Computed values

Within PBE, cubic KNaO (F-43m, #216) (remark: doubtful) is found to have a directional harmonic mean hole mass ⟨1/mh*⟩⁻¹ of 4.205 m₀.
A sheet of BiSb5Se9 (ΔL/L0 = +2.4% along the in-plane direction orthogonal to a shortest lattice vector, other dimensions clamped) was studied in LAK (remark: doubtful), where its directional harmonic mean hole mass ⟨1/mh*⟩⁻¹ equals 0.600 m₀.